First-principles data

compound  space group  case  theory  electron affinity [eV]
WSTe  -  neutral antisite Te on the W sublattice (12-fold site) in a sheet, supercell of 36 atoms  HISS+SOC  4.5
ordered Sn0.25Ge0.75Se0.75Te0.25 (0 1 0) surface  #8  6.1-Å-thick slab  r2SCAN  4.2
ordered In0.4Ga0.2Al0.4As (1 0 0) surface  #5  18.5-Å-thick slab  HSE06  3.3
MgLiBN2 (1 0 0) surface  #119  15.1-Å-thick slab  HSE06  1.9